{"compound": "Al3 Mo1 Ti2", "space_group": "Pm", "method": "DFT-r2SCAN", "density of states within about 0.4 eV of the Fermi energy [states/eV per atom]": 0.691}
{"compound": "Cu1 P1 Sr1", "space_group": "P-6m2", "system": "neutral P vacancy (V_P), cell size N_atoms = 24", "method": "HSE12s", "density of states within about 0.4 eV of the Fermi energy [states/eV per atom]": 0.288}
{"compound": "filled skutterudite YRu₄P₁₂", "method": "DFT-r2SCAN", "density of states within about 0.4 eV of the Fermi energy [states/eV per atom]": 0.176}
{"compound": "GeBiTe3", "space_group": "P-1", "system": "neutral Te vacancy (6-fold site), 30-atom cell", "method": "DFT-HSE06", "density of states within about 0.4 eV of the Fermi energy [states/eV per atom]": 0.402}